orthorhombic ordered Mo0.25W0.75 in Immm; hybrid DFT (HSE06); electronic DOS in a window of about ±0.2 eV centered on the Fermi energy 0.345 states/eV per atom; mean carrier speed at the Fermi energy 8.596 10⁵ m/s
tetragonal Pt2AgZn in P4/mmm; DFT (r2SCAN); electronic DOS in a window of about ±0.2 eV centered on the Fermi energy 0.305 states/eV per atom; direction-averaged Drude plasma frequency 7.466 eV; ħω_p,ab 7.778 eV; unscreened plasma frequency along c 6.801 eV; ρ_0λ averaged over transport directions 9.308 10⁻¹⁶ Ω m²; bulk resistivity × MFP, basal plane 8.308 10⁻¹⁶ Ω m²
Ni2Ag2SnSb in P4mm; DFT-PBEsol (remark: doubtful); electronic DOS in a window of about ±0.2 eV centered on the Fermi energy 0.443 states/eV per atom
tetragonal Zr2AgAl in P4/mmm, ε_[110] = +0.5%, uniaxial; DFT (LDA) (remark: doubtful: the average over energy may be far from the value at the Fermi level itself, and can even change the other way); electronic DOS in a window of about ±0.2 eV centered on the Fermi energy 0.835 states/eV per atom
hexagonal Zr2Si in P-62m; optB88-vdW; electronic DOS in a window of about ±0.2 eV centered on the Fermi energy 0.835 states/eV per atom
tetragonal CaTi2Pt2 in I4/mmm; MS-B86bl; electronic DOS in a window of about ±0.2 eV centered on the Fermi energy 0.580 states/eV per atom
monoclinic Ca2Os2Ge2C in C2/m, [010], [001] shear strain component = +3.6%; DFT-PBEsol; electronic DOS in a window of about ±0.2 eV centered on the Fermi energy 0.346 states/eV per atom; energy relative to the unstrained structure 4.043 meV atom⁻¹; tangential stress 2.024 GPa
rhombohedral Ni4Au in R-3m; hybrid DFT (HSE06) (remark: doubtful: the cell isn't fully relaxed); electronic DOS in a window of about ±0.2 eV centered on the Fermi energy 0.466 states/eV per atom; electron spin polarization in an energy window around E_F -51.26 %; largest on-site spin moment 1.059 μ_B
Ca2Co3Au in R-3m, +2% biaxial strain in the (10-10) plane; HISS; electronic DOS in a window of about ±0.2 eV centered on the Fermi energy 0.285 states/eV per atom; electron spin polarization in an energy window around E_F 5.84 %; largest on-site spin moment 1.942 μ_B; energy relative to the unstrained structure 5.626 meV atom⁻¹; mean in-plane stress σ_∥ (positive = tensile) 2.222 GPa
trigonal Sn2S2SeTe in P3m1, ε_[1-100] = +0.5%, uniaxial; rVV10; electronic DOS in a window of about ±0.2 eV centered on the Fermi energy 0.272 states/eV per atom; energy relative to the unstrained structure 0.083 meV atom⁻¹; σ_uniaxial (tensile > 0) 0.268 GPa
rhombohedral Sn2ZrSe6 in R-3; DFT (LDA); electronic DOS in a window of about ±0.2 eV centered on the Fermi energy 0.207 states/eV per atom
rhombohedral Hf2WGa3 in R-3m; hybrid DFT (HSE06); electronic DOS in a window of about ±0.2 eV centered on the Fermi energy 0.405 states/eV per atom; G_Hill 95.04 GPa; E_Hill 237.4 GPa; elastic tensor component C11 262.6 GPa; elastic tensor component C12 92.86 GPa; elastic tensor component C13 106.5 GPa
tetragonal ZrCu2Ga2 in I4/mmm; OFR2; electronic DOS in a window of about ±0.2 eV centered on the Fermi energy 0.413 states/eV per atom
tetragonal HgCu4 in I4/m; DFT-PBEsol; electronic DOS in a window of about ±0.2 eV centered on the Fermi energy 0.286 states/eV per atom; G_Hill 35.47 GPa; E_Hill 98.45 GPa; elastic tensor component C11 187.3 GPa; elastic tensor component C12 109.7 GPa; elastic tensor component C13 139.2 GPa
tetragonal YRuZn2 in I4/mmm; DFT-PBEsol; electronic DOS in a window of about ±0.2 eV centered on the Fermi energy 0.356 states/eV per atom; mean carrier speed at the Fermi energy 6.238 10⁵ m/s; G_Hill 34.51 GPa; E_Hill 94.51 GPa; elastic tensor component C11 155.4 GPa; elastic tensor component C12 116.8 GPa
monoclinic Pd2Te2SeS in Pm; r²SCAN+SOC; electronic DOS in a window of about ±0.2 eV centered on the Fermi energy 0.413 states/eV per atom